DFT results

Calculations on LaYC (Pmmn) with r2SCAN+rVV10 yield a bulk resistivity times mean free path along the axis where the product is largest of 44.7 ×10⁻¹⁶ Ω m² and a charge-current spin polarization Pj of -44 %.
Calculations on Pd4AgAl (P4/mmm) with r²SCAN yield a bulk resistivity times mean free path along the axis where the product is largest of 12.8 ×10⁻¹⁶ Ω m².
With r²SCAN, we obtain for LaMgAg2Al2 (P-3m1, trigonal) a bulk resistivity times mean free path along the axis where the product is largest of 19.2 ×10⁻¹⁶ Ω m².
Calculations on Pd3Ag2Ga8 (P2/m, monoclinic) with r²SCAN yield a bulk resistivity times mean free path along the axis where the product is largest of 18.4 ×10⁻¹⁶ Ω m².
Calculations on Ba2RuCuN (P4/mmm, tetragonal) with r2SCAN+rVV10 yield a bulk resistivity times mean free path along the axis where the product is largest of 42.0 ×10⁻¹⁶ Ω m².
With r²SCAN, we obtain for Mn5S8 (C2/m, monoclinic) a bulk resistivity times mean free path along the axis where the product is largest of 53.5 ×10⁻¹⁶ Ω m² and a charge-current spin polarization Pj of 100 %.
With r²SCAN, we obtain for AgCuSe3 (C2/c, monoclinic) a bulk resistivity times mean free path along the axis where the product is largest of 52.4 ×10⁻¹⁶ Ω m².
With r²SCAN, we obtain for MnZn2 (I4/mmm, tetragonal) a bulk resistivity times mean free path along the axis where the product is largest of 9.15 ×10⁻¹⁶ Ω m² and a charge-current spin polarization Pj of 43 %.